Simulation summary

(11-20) Cd2 Hg2 S1 Se3 surface in No. 156, 6.4 Å slab by PBEsol -> surface energy 0.3 J/m2
SrNiSnGe2 in I4mm, neutral Sn-on-Ge antisite, 25-atom cell by HISS -> density of states within about 0.4 eV of the Fermi level 0.282 states/eV per atom
(110) intermetallic CoPd3 surface in No. 123, 7.6 Å slab by HSE06 -> calculated band gap 0.0 eV
intermetallic Pt3Ag2 in No. 166 by r2SCAN -> density of states within about 0.2 eV of the Fermi level 0.753 states/eV per atom
yttrium zirconium phosphide (YZrP2) in No. 166, (10-10) slab, 8.8 Å slab by rev-vdW-DF2 -> work function 4.1 eV
magnesium nickel palladium oxide (Mg2NiPdO6) in No. 146 by HSE06 -> hole mass (harmonic mean over directions) 4.028 m_e, energy of mixing from MgNiO3 and MgPdO3 in the R-3 structure 8.650 meV/atom
barium strontium chromium oxide (BaSrCrO4) in No. 11 by PBEsol+DMFT -> largest lasting moment of a d shell in the paramagnet 1.850 μB, largest instantaneous moment of a d shell 2.218 μB
Ta2NbWC3 in R3m, (11-20) surface, 6.2 Å film by HSE06 (remark: doubtful: it includes the strain energy of another functional's geometry) -> surface energy 3.4 J/m2
(100) cobalt tellurite surface in No. 62, 12.0 Å slab by r2SCAN (remark: not the ground state) -> surface energy 0.6 J/m2
rhombohedral LaAlO3 in R-3c, V substituting for La, 1 in 8 by HISS -> calculated gap between filled and empty levels 5.475 eV, net spin moment of the cell 2 μB, largest spin moment on one atom 1.666 μB
LaSb, (110) film, about 15 Å thick, with Y for the outermost La by r2SCAN (remark: doubtful) -> work function 3.8 eV
zirconium cobalt phosphide (Zr2Co12P7) in No. 174, point defect Sc_{Zr} (18-fold site), on 1 of 4 sublattice sites by r2SCAN -> lattice constant a 8.834 Å, lattice constant c 3.542 Å, mean distance from the doped site to its 18 nearest neighbours 2.911 Å, change in volume per atom -0.186 %
Mg2Sc3Ag3 in P-1, neutral Ag-on-Mg antisite, 32-atom cell by HISS -> density of states within about 0.4 eV of the Fermi level 0.498 states/eV per atom
(110) intermetallic V2Ru2Ga surface in No. 63, 5.9 Å slab by OFR2 -> density of states within about 0.2 eV of the Fermi level 0.849 states/eV per atom
AgSn4Sb5 in I4/mmm, (110) surface, 12.0 Å film by HSE12s -> work function 4.6 eV
Mn1 N1 Si1 Y1, (100)-oriented slab, ~7 Å thick, indexed on the ordered crystal's axes, outermost Mn replaced by Fe by HISS -> calculated band gap 0.0 eV